DFT results

Q: What does r2SCAN meta-GGA give for interstitial He in ThSb [Fm-3m]?
A: The change of the cell's net moment with one He atom added is 0.00 μB.

Task: estimate the r2SCAN meta-GGA result for a He_i center in ordered Hf0.8Ti0.2N [R-3m].
Answer: change of the cell's net moment with one He atom added 0.00 μB

Q: What does r2SCAN meta-GGA give for a He_i center in CaCl2-type PtO2?
A: The change of the cell's net moment with one He atom added is 0.00 μB.

Task: estimate the r2SCAN meta-GGA result for a He_i center in MgVSi2O6 [C2/c].
Answer: change of the cell's net moment with one He atom added 0.00 μB

Task: estimate the r2SCAN meta-GGA result for a He_i center in Hf2ZrIrN [Cmcm].
Answer: change of the cell's net moment with one He atom added 0.00 μB

Q: What does r2SCAN meta-GGA give for a He_i center in ThS [Fm-3m]?
A: The change of the cell's net moment with one He atom added is 0.00 μB.

Task: estimate the r2SCAN meta-GGA result for interstitial He in MgRh3 [Imm2].
Answer: change of the cell's net moment with one He atom added 0.00 μB

Task: estimate the r2SCAN meta-GGA result for a He_i center in beta-GdH2.
Answer: change of the cell's net moment with one He atom added 0.00 μB

Q: What does r2SCAN meta-GGA give for a He_i center in CaCu4P2 [P42/mnm]?
A: The change of the cell's net moment with one He atom added is 0.00 μB.

Q: What does r2SCAN meta-GGA give for a He_i center in Y3Ni2Ge3 [Cmcm]?
A: The change of the cell's net moment with one He atom added is 0.00 μB.

Task: estimate the r2SCAN meta-GGA result for a He_i center in spinel ZnRh2O4.
Answer: change of the cell's net moment with one He atom added 0.00 μB

Q: What does r2SCAN meta-GGA give for a He_i center in IrAsTe [P213]?
A: The change of the cell's net moment with one He atom added is 0.00 μB.

Task: estimate the r2SCAN meta-GGA result for a He_i center in TaPd [P4/nmm].
Answer: change of the cell's net moment with one He atom added 0.00 μB

Q: What does r2SCAN meta-GGA give for a He_i center in beta-WP2?
A: The change of the cell's net moment with one He atom added is 0.00 μB.

Task: estimate the r2SCAN meta-GGA result for interstitial He in IrPSe [P213].
Answer: change of the cell's net moment with one He atom added 0.00 μB

Task: estimate the r2SCAN meta-GGA result for a He_i center in Y3Pd2Ge3 [Cmcm].
Answer: change of the cell's net moment with one He atom added 0.00 μB